Calculated properties

| compound | symmetry | theory | remark | formation energy [eV/atom] |
|---|---|---|---|---|
| TeSe2 | C2 | r2SCAN+rVV10 | doubtful: it relaxed to a cell whose proportions differ from the given one's by over 8% | -0.01 |
| Ni3In2Ag | P6/mmm | MACE-MPA-0 (machine-learned potential) | - | 0.03 |